BaSr₄Zn₂TiN₆ [P4/nmm, tetragonal] by r2SCAN, with faces that a learned potential relaxed and DFT didn't → E_form of a 5 nm particle from MLFF-relaxed slabs not re-relaxed in DFT -0.826 eV per atom